crystal & space group & case & theory & remark & result \\
\hline
Ag-Cu-Zn compound AgCu$_{3}$Zn$_{4}$ & P4/mmm & neutral $\mathrm{V_{Zn}}$, 32-atom supercell, referenced to the pure elements & r2SCAN meta-GGA & doubtful & defect formation enthalpy ΔH$_{f}$ 1.13 eV \\
InGaZnO4 & R3m & Cd substituting for In, 1 in 4 & r2SCAN meta-GGA & - & unit-cell parameter a 3.318 Å; cell length c 25.77 Å; average distance from the dopant site to its 6 nearest neighbors 2.264 Å; relative variation of the volume per atom 0.501 % \\
magnesium nickel oxide (Mg$_{4}$NiO$_{5}$) & C2/m & (100) surface, 17.1 Å thick & r2SCAN meta-GGA & - & mean nearest-neighbour distance 2.026 Å; slab thickness d between the centres of the outermost atoms 16.03 Å; shortest nearest-neighbor distance 1.877 Å \\
PdZrAs2 & P4/nmm & (100) surface, 9.7 Å film & r2SCAN meta-GGA & - & mean nearest-neighbour distance 2.608 Å; slab thickness d between the centres of the outermost atoms 8.082 Å; shortest nearest-neighbor distance 2.459 Å \\